{"formula": "SiH3-GeH3 + NH4⁺/F⁻ (aqueous Si–Ge cleavage, SiGe cluster model)", "case": "3 further explicit waters, etchant at 1 mol/L, its parts already together, associative path", "xc": "ωB97M-V/SMD//B3LYP-D4", "remark": "this method missed its lab check; no saddle was found, so a constrained structure stands in for it", "ΔE_elec of the Si–Ge bond-breaking transition state TS2 vs. separated reactants [kJ mol⁻¹]": 21.3, "electronic energy of TS3 (Si–O bond formation) relative to separated reactants [kJ mol⁻¹]": 21.9}
{"formula": "aqueous-phase scission of the silicon–germanium bond in SiH2(GeH3)-GeH3 (a molecular model for SiGe) by the F⁻ ion", "case": "6 further explicit waters, etchant at 1 mol/L, associative path", "xc": "ωB97M-V/SMD//B3LYP-D4", "remark": "this method missed its lab check; no saddle was found, so a constrained structure stands in for it", "ΔE_elec of the Si–Ge bond-breaking transition state TS2 vs. separated reactants [kJ mol⁻¹]": 21.2, "electronic energy of TS3 (Si–O bond formation) relative to separated reactants [kJ mol⁻¹]": 23.8}
{"formula": "cleavage of the Si–O bond of Si(OH)F2-OH by F⁻ in water", "case": "3 further explicit waters, etchant at 1 mol/L, associative path", "xc": "ωB97M-V/SMD//B3LYP-D4", "remark": "this method missed its lab check", "E_el(TS2, 2 H transfers) − E_el(separated reactants) [kJ mol⁻¹]": -5.3, "electronic energy of the second intermediate (adduct) relative to the isolated reactants [kJ mol⁻¹]": -11.7, "TS3 electronic energy referenced to the free reactants (Si-O bond-breaking and H-transfer step) [kJ mol⁻¹]": -7.2}